Calculations on rhombohedral KLuS2 (R-3m) with SOGGA yield a frequency of the lowest Γ-point optical mode (negative values denote imaginary frequencies) of 100.3 cm⁻¹.
Calculations on triclinic HNa2PS4 (P1) with DFT (PBEsol) yield a shear sound speed (polycrystalline) of 1.657 km s⁻¹ and a Debye temperature from elastic constants of 196.6 K.